Computed values

GdPdSb (P63mc); r2SCAN meta-GGA; net magnetization 2.34 μ_B/atom
GaBSb2 (R3m), V_Sb^0 defect (next to 1 B and 3 Ga), supercell size: 28 atoms, reference: pure elements; TPSS (remark: doubtful: it includes the strain energy of another functional's geometry); formation energy 0.54 eV
AgCuSn (F-43m), Pb_Ag defect, 1 of 8 replaced; HSE06 hybrid DFT; substitutional energy 0.04 eV
Pb2CdSn3S6 (P-1), V_Sn^0 defect (5-fold site), supercell size: 36 atoms, reference: pure elements; optB88-vdW (remark: doubtful: it includes the strain energy of another functional's geometry); formation energy 1.70 eV
Ba2SrRuO6 (I4/m); DFT (PBEsol) (remark: not the ground state); D(E) averaged from about 0.4 eV below to about 0.4 eV above EF 0.405 states/eV per atom; spin polarization near the Fermi level 67.87 %; maximum local spin moment 1.052 μB
BaCuPS4 (100) surface (I-4), 6.8 Å thick; PET-OMat-S (machine-learned potential); surface energy γ 0.12 J m⁻²
Y2PtSi3 (Fmmm); r2SCAN meta-GGA; D(E) averaged from about 0.4 eV below to about 0.4 eV above EF 0.332 states/eV per atom
Ba2Pt2Al3 (C2/m); DFT-LDA; D(E) averaged from about 0.4 eV below to about 0.4 eV above EF 0.585 states/eV per atom
Ti9In3O2 (P-3m1), Nb_Ti defect (13-fold site), 1 of 18 replaced; r2SCAN meta-GGA; D(E) averaged from about 0.4 eV below to about 0.4 eV above EF 0.883 states/eV per atom
HfNb2B4 (Immm), Hf_Nb^0 defect, supercell size: 35 atoms, reference: pure elements; SevenNet-l3i5 (machine-learned potential); formation energy -0.05 eV
CrAl (Fd-3m); r2SCAN meta-GGA; maximum local spin moment 2.967 μB
tetragonal triuranium silicide (101) surface, 9.7 Å thick; r2SCAN+SOC; workfunction 3.57 eV
SrFe2PAs (I4mm), Sn_As defect, 1 of 5 replaced; SCAN+rVV10; substitutional energy 1.77 eV
Cr4Al (110) surface (I4/m), 4.5 Å thick; DFT (PBEsol) (remark: doubtful); surface energy γ 3.78 J m⁻²
RuP3 (001) surface (P-1), 18.1 Å thick; r2SCAN meta-GGA; workfunction 5.23 eV
In3AsS2 (Immm); PET-MAD-S 1.6 (machine-learned potential); enthalpy of formation -0.50 eV atom⁻¹
CdBiO3 (R3); r2SCAN meta-GGA; theoretical bandgap 1.16 eV
NaMg7C12 (P1), middle dopant–dopant configuration; optB86b-vdW (remark: doubtful: it includes the strain energy of another functional's geometry); E_int of the pair (< 0 for attraction) 0.009 eV
BaY2S3 (10-10) surface (P-3m1), 6.9 Å thick; HSE06 hybrid DFT (remark: doubtful: it includes the strain energy of another functional's geometry); surface energy γ 1.17 J m⁻²
Mg2AgInS4 (Cm), Ag_i^0 defect, supercell of 32 atoms; r2SCAN+D3(BJ)-ATM; theoretical widest gap in the density of states around EF 0.651 eV; theoretical E_gap (HOMO-LUMO) 0.000 eV
VW3CN3 (P3m1), neutral C vacancy, 32-atom cell; r2SCAN meta-GGA; D(E) averaged from about 0.4 eV below to about 0.4 eV above EF 0.435 states/eV per atom
RbTlIn2Cl4 (P2/m); HSE06 hybrid DFT; theoretical bandgap 3.03 eV
SrMnF5 (C2/c), S_F defect (site 1 of 3), 1 of 20 replaced; WC (remark: not the ground state; doubtful: it includes the strain energy of another functional's geometry); substitutional energy 3.77 eV
pyrite-type PbO2 (Pa-3), Mn substituting for Pb, 1 in 8; vdW-DF-cx; M_tot per cell 2.969 μB; maximum local spin moment 2.680 μB